Computed values

According to r2SCAN, a Zn atom (bonded to 4 O; 3.82 Å from the defect) at interstitial H (charge +1; as a hydroxyl; nearest metals Ga at 2.3 Å, In at 2.8 Å, In at 2.9 Å, In at 3.2 Å and In at 3.3 Å) in reduced-density amorphous InGaZnO<sub>4</sub> (ρ = 5.53 g cm⁻³) (remark: such values missed their lab check; a learned potential made the glass; the sign means little, as η is near 1) has a quadrupole coupling C_Q of ⁶⁷Zn of 43.2 MHz and a field-gradient asymmetry η of 0.98.